Crystal & Space group & Method & Excess of the least direct gap over the band gap by DD-r2SCANH [eV] \\
\hline
Li2S3Si & No. 36 & DD-r²SCANH & 0.23 \\
B2Cd2O5 & No. 2 & DD-r²SCANH with spin-orbit coupling & 0.02 \\
Nb2ORb2Se5 & No. 4 & DD-r²SCANH with spin-orbit coupling & 0.07 \\
Ge2S5Sr & No. 227 & DD-r²SCANH with spin-orbit coupling & 0.00 \\
CsNbO6W & No. 9 & DD-r²SCANH with spin-orbit coupling & 0.22 \\
KAgZnS2 & I-4m2 & DD-r²SCANH with spin-orbit coupling & 0.06 \\
Ba2H2ICl & P4mm & DD-r²SCANH with spin-orbit coupling & 0.00 \\
MoO3 & P31m & DD-r²SCANH with spin-orbit coupling & 0.35 \\
BaZn3V2O8(OH)2 & R-3m & DD-r²SCANH with spin-orbit coupling & 0.18 \\
Br5CsSn2 & No. 46 & DD-r²SCANH with spin-orbit coupling & 0.19 \\
Bi2O5Rb4 & No. 11 & DD-r²SCANH with spin-orbit coupling & 0.06 \\
LiLuF4 & I41/a & DD-r²SCANH with spin-orbit coupling & 0.00 \\
HgAl2O4 & Fd-3m & DD-r²SCANH with spin-orbit coupling & 0.00 \\
Ca2CrN3 & P-1 & DD-r²SCANH & 0.09 \\
CsCuF4 & No. 140 & DD-r²SCANH with spin-orbit coupling & 0.00 \\
Cu3Ga7S12 & No. 81 & DD-r²SCANH with spin-orbit coupling & 0.17 \\
H2NaPS4 & No. 43 & DD-r²SCANH & 0.12 \\
ZnGa2TiN4 & I-42m & DD-r²SCANH with spin-orbit coupling & 0.46 \\
Ba2O4Ti & No. 42 & DD-r²SCANH with spin-orbit coupling & 0.14 \\
Ruddlesden–Popper Li2Nb2O7Sr & No. 139 & DD-r²SCANH with spin-orbit coupling & 0.48 \\
Li2MgS4Zr & No. 12 & DD-r²SCANH with spin-orbit coupling & 0.00 \\
AlCOSc & No. 156 & DD-r²SCANH & 1.49 \\
ordered Na0.5Li0.5NbN2 & No. 166 & DD-r²SCANH with spin-orbit coupling & 0.34 \\
CsO8ScW2 & No. 164 & DD-r²SCANH with spin-orbit coupling & 0.05 \\